{"formula": "diamond cubic Si", "sg": "Fd-3m", "case": "Se on Si's site next to interstitial Cl, in its lowest form at each charge", "xc": "HSE06", "remark": "it may have changed its form; a charge isn't stable at this strain", "(+1/0) transition level above the valence band maximum under -2% biaxial (001) in-plane strain, for the lowest-energy orientation [eV]": 0.900}
{"formula": "a free-standing (100) film of 7 cation layers cut from rock salt (Fm-3m) MgO", "case": "3×3 cell, bare, doped with 1 Be for Mg per 79 Å² cell, dopants in the second cation layer", "xc": "r²SCAN+rVV10", "remark": "not checked against measurements", "mean Δ bond vector, doped vs undoped, in cation layer 7 from the dopant-side face [Å]": 0.00}
{"formula": "2H-aluminum nitride", "case": "Ir on the Al site, total spin moment of 3 μB in the -1 charge state and 2 μB in the -2 charge state", "xc": "r²SCAN", "remark": "such energies were too low in their lab check", "vertical transition energy for radiative electron capture, initial charge state -1 [eV]": 0.21, "vertical absorption energy for exciting an electron from the defect at charge -2 to the conduction band [eV]": 2.21, "vertical photoluminescence energy for hole capture at charge -2 [eV]": 2.70, "vertical photoionisation energy for hole release from charge state -1 [eV]": 4.70}
{"formula": "bare Mo(110) surface", "case": "band of the wag of NH2 bonded to Mo and N (one mode per cell) at the reacting site after the step N2H4 → NHNH2* + H* (N2H4 dissociates at a bond to H), slab model with a cell area of 1.1 nm²", "xc": "PBEsol", "remark": "not checked against measurements; the product may have lower forms", "IR band intensity per simulation cell (electric field along the surface normal) [km/mol]": 21}
{"formula": "amorphous HfO2 surface with OH at an areal density of 6.7 nm⁻²", "case": "surface O atom (bonded to H and Hf, and to Ta of the adsorbate; 0.2 Å above the adsorbate-free surface's top heavy atom) beside the adsorbed product of the step O-H* + Ta(NtBu)(NEt2)3 → O-Ta(NtBu)(NEt2)2* + HNEt2, surface coverage 0.84 nm⁻²", "xc": "PBEsol ΔSCF on r²SCAN+rVV10 geometries", "remark": "its lab check passed, but had no case like this; one small patch, and a learned potential made the glass; the product may have lower forms", "O 1s binding energy (referenced to the vacuum level of the adsorbate-free surface, calibrated to one measured line) [eV]": 536.39, "O 1s binding energy shift relative to the substrate peak [eV]": 1.88}
{"formula": "the reaction MoOCl4* → MoOCl3* + Cl* on Si-terminated Mo3Si(110) precovered with 14.8 H per nm²", "case": "1.35 nm² cell", "xc": "harmonic transition-state theory on optB88-vdW//rev-vdW-DF2", "remark": "the same calculation in rev-vdW-DF2 missed its lab check on clean surfaces' barriers; the layer rearranges into a higher form than its reference, and a lower one may exist; it may split as it lands; the saddle has no imaginary mode on a rigid slab; may be too fast, as any rise to the separated fragments isn't counted", "log10(kf/s⁻¹) at 200 °C": 10.5, "log10(kf/s⁻¹) at 300 °C": 10.9, "log10(kf/s⁻¹) at 400 °C": 11.2}
{"formula": "α-gallium nitride", "case": "Zn on the Ga site paired with a missing N atom, total spin moment of 1 μB in the +1 charge state and 0 μB in the 0 charge state", "xc": "r²SCAN", "remark": "one charge is never the lowest (negative U); from an extrapolated curve; such barriers missed their lab check, and real ones can be far lower", "activation barrier for capture of an electron at charge +1, Marcus model [eV]": 0.49, "nonradiative hole capture barrier in the Marcus approximation, charge state 0 before capture [eV]": 0.07}
{"formula": "4H-silicon carbide", "case": "antisite Si on the C sublattice paired with an interstitial F atom, 4H polytype, charge 0, spin 1/2, on the hexagonal site of C, about Cs symmetry, nucleus: Si with 3 C at 1.84 to 1.86 Å and 1 Si at 2.24 Å, 2.24 Å from the atom with the most spin", "xc": "r²SCAN on HSE06 geometries", "remark": "this charge is never the stable one", "Voronoi spin population of the atom [electrons]": 0.208}
{"formula": "Si-O bond-breaking step in wet etching of low-k OSG (modeled by the Si(CH3)(OH)2-OSiH3 cluster) by aqueous F⁻", "case": "4 added explicit waters, c(etchant) = 1 mol/L, along the associative path", "xc": "r²SCAN-D4/SMD//B3LYP-D4", "remark": "this method missed its lab check", "Δ‡G at 25 °C (greatest increase from the reactants or any preceding local minimum) [kJ/mol]": 53.8, "log10(k_Eyring/s⁻¹) per bond at 25 °C with 1 mol/L etchant": 3.4}
{"formula": "Al(C2H5)3Cl* + RuCl(CO)3* → Al(C2H5)2Cl* + Ru(C2H5)Cl(CO)3* step on the (110) surface of RuAl with mixed Al/Ru termination", "xc": "harmonic transition-state theory on r²SCAN+rVV10//rev-vdW-DF2", "remark": "the same calculation in rev-vdW-DF2 missed its lab check on barriers; a bond is so stretched that an adsorbate may be little more than its pieces; a lower path, on which other bonds change too, may exist; the barrier may be far too high, as the path may not begin at the reactant's lowest pose; only an estimate, as no saddle converged; the slab's lower magnetic state isn't used", "lg(kf/s⁻¹) at 200 °C, site-normalised, unit coverages": -10.3, "lg(kf/s⁻¹) at 300 °C, site-normalised, unit coverages": -6.4, "lg(kf/s⁻¹) at 400 °C, site-normalised, unit coverages": -3.7}
{"formula": "amorphous ternary oxide containing indium and zinc in a mole ratio of 1 to 3", "case": "O atom (bonded to 2 In and 2 Zn; 2.91 Å from the defect) at interstitial H (charge -1; as a hydroxyl; nearest metals Zn at 2.5 Å, In at 2.5 Å, Zn at 2.6 Å, In at 2.7 Å and Zn at 2.7 Å)", "xc": "LAK on r²SCAN geometries", "remark": "such values missed their lab check; a learned potential made the glass; it may ionize in a larger cell; metals trap two of the electrons, and in HSE06 such forms are almost never as stable as charge +1", "¹⁷O quadrupole coupling C_Q (eQV_zz/h) [MHz]": -2.21}
{"formula": "platinum dialuminide", "sg": "Fm-3m, no. 225", "case": "substrate-free layer, 0.79 nm thick, parallel to the (100) plane, 5 atomic layers, Al-terminated on both sides, T = 300 K, transport along [011]", "xc": "r²SCAN", "remark": "not checked against measurements", "G_ball/W [G₀/nm]": 7.41, "ballistic Landauer conductance per cross-sectional area G/A [×10¹⁵ S/m²]": 0.730, "ballistic conductance per area normalized to the bulk value": 0.820, "σ/σ_bulk (same constant τ)": 0.768}
{"formula": "single O vacancy in the near-interface region of an amorphous SiO2/(-201)-oriented β-Ga2O3 structure", "case": "site 0.9 Å inside β-Ga2O3, measured from interface 2, coordinated by 3 Ga", "xc": "r²SCAN", "remark": "one site in one model; a metastable level in HSE06; not converged with the cell's size; the same calculation in HSE06 missed its lab check", "ε(+2/+1) above the β-Ga2O3 valence band maximum [eV]": 1.88}
{"formula": "Be substituted at the Ta position in non-crystalline Ta75Si25", "case": "mean of the per-site values", "xc": "r²SCAN", "remark": "a learned potential made the glass", "magnetic moment of Be [Bohr magnetons]": 0, "shortest interatomic distance from Be [Å]": 2.33}
{"formula": "gas-phase dissociative electron attachment e⁻ + CoFCl(tmeda) → CoF(tmeda)⁻ (as loosely held pieces) + Cl", "case": "tmeda: tetramethylethylenediamine", "xc": "B2GP-PLYP-D3(BJ)//ωB97X-D3(BJ)", "remark": "not checked against measurements", "thermodynamic threshold energy at 0 K [eV]": 4.93}
{"formula": "HZO", "sg": "Pc, no. 7", "case": "F on the O site paired with Ti on the Hf site, polar orthorhombic phase, Hf and Zr in alternate (001) planes, charge 0, spin 1/2, on the O site with 2 Hf and 1 Zr at a mean 2.11 Å, about C1 symmetry, nucleus: Zr with 7 O at 2.04 to 2.25 Å, 3.35 Å from the atom with the most spin", "xc": "DD-PBE0 on HSE06 geometries", "remark": "hardly checked against measurements for such a metal; the isotropic part is numerically unsure by about 3 MHz; the isotropic part lacks core polarization", "isotropic component of the ⁹¹Zr hyperfine tensor [MHz]": -7.18}